First-principles data

| Compound | System | Theory | Remark | Maximum total EI cross section [Å²] |
|---|---|---|---|---|
| gaseous As2 | name: diarsenic | binary-encounter-Bethe (BEB) theory on G0W0 levels//ωB97X-D3(BJ) | this method missed its lab check | 8.86 |